DFT results

Cs2ZnSnTeSe3 (space group Cm)
functional: HSE
bulk elastic modulus: 18 GPa

Bi2AcLi2K (space group P-3m1)
functional: PET-OMat-S (machine-learned potential)
bulk elastic modulus: 20 GPa

LaMg4Ca3 (space group P4/mmm)
functional: GGA-PBEsol
bulk elastic modulus: 28 GPa

Li2TeCl6 (space group P-31m)
functional: SevenNet-0+D3(BJ) (machine-learned potential)
bulk elastic modulus: 16 GPa

ZrSiP2 (space group Pm)
functional: HSE
bulk elastic modulus: 126 GPa

Mo3Ta2 (space group P4/mmm)
functional: EAM (force field)
bulk elastic modulus: 227 GPa

AlSc2N (space group P63/mmc)
functional: GGA-PBEsol
bulk elastic modulus: 112 GPa

CsGaP (space group Immm)
functional: PET-OMAD-S (machine-learned potential)
bulk elastic modulus: 22 GPa

AuPd4Nb5 (space group P4/mmm)
functional: GGA-PBEsol
bulk elastic modulus: 211 GPa

Ni5Co (space group Cmmm)
functional: EAM (force field)
bulk elastic modulus: 152 GPa

SnZrHf2S8 (space group C2/m)
functional: PET-MAD-S 1.6+D3(BJ) (machine-learned potential)
bulk elastic modulus: 36 GPa

SnZn3RhLa3Ge (space group P-6)
functional: PET-MAD-S 1.6 (machine-learned potential)
bulk elastic modulus: 57 GPa

CuNiPtTa (space group I-4m2)
functional: SevenNet-0 (machine-learned potential)
bulk elastic modulus: 190 GPa

Rh2CoAl3 (space group P4/mmm)
functional: r²SCAN
bulk elastic modulus: 203 GPa

Pd2PtHf (space group I4/mmm)
functional: PET-OMat-S (machine-learned potential)
bulk elastic modulus: 186 GPa

AgCuF6 (space group R-3)
functional: SevenNet-0 (machine-learned potential)
bulk elastic modulus: 20 GPa

Sr2Li4AsPH2 (space group Amm2)
functional: WC
bulk elastic modulus: 41 GPa

ReCsCl6 (space group R-3)
functional: PET-OMat-S (machine-learned potential)
bulk elastic modulus: 6 GPa

Ir2Co5 (space group R-3m)
functional: MACE-MPA-0 (machine-learned potential)
bulk elastic modulus: 245 GPa

Al5P2As2Sb (space group Cm)
functional: PET-OMAD-S (machine-learned potential)
bulk elastic modulus: 69 GPa

In3Ti4 (space group P63/m)
functional: GGA-PBEsol
bulk elastic modulus: 106 GPa

Pt3RhRu4 (space group P4mm)
functional: PET-OMAD-S (machine-learned potential)
bulk elastic modulus: 293 GPa

Ag3VTe4 (space group P-43m)
functional: PET-OMAD-S (machine-learned potential)
bulk elastic modulus: 14 GPa

Au4Pt2Ca (space group I4/mmm)
functional: r²SCAN
bulk elastic modulus: 145 GPa

Ni2Fe2Mn (space group R-3m)
functional: GGA-PBEsol
bulk elastic modulus: 197 GPa

FeCaBaN2 (space group C2/m)
functional: PET-OMat-S (machine-learned potential)
remark: not the ground state
bulk elastic modulus: 51 GPa

Sr2CuAgZn (space group Cm)
functional: HSE
bulk elastic modulus: 29 GPa

Mn4CoPt (space group P21/m)
functional: PET-OMat-S (machine-learned potential)
bulk elastic modulus: 107 GPa

CoLa2Ba2Te2O12 (space group R-3)
functional: MACE-MPA-0 (machine-learned potential)
bulk elastic modulus: 85 GPa

Zn2HgSe3 (space group Cc)
functional: PET-OMat-S (machine-learned potential)
bulk elastic modulus: 50 GPa

Ga3Ir3Ti2HfCa3 (space group Imm2)
functional: HSE
bulk elastic modulus: 135 GPa

BiSrSe2F (space group P4/nmm)
functional: PET-MAD-S 1.6+D3(BJ) (machine-learned potential)
remark: doubtful: the cell is unstable against strain in DFT
bulk elastic modulus: 50 GPa